{"compound": "LaSc2Rh9", "space_group": "C2/m", "method": "WC", "average DOS within approximately ±0.4 eV of the Fermi level [states/eV per atom]": 1.032}